Computed values

Crystal; Symmetry; Method; Formation energy [eV per atom]
Zn4PbTe5; R-3m; PET-OMat-S (machine-learned potential); -0.21
C12H4N2Se2; P-1; r2SCAN+rVV10; 0.28
NiCo4InSe8; F-43m; GGA-PBEsol; -0.33
Ta3B4; Immm; BEEF-vdW; -0.78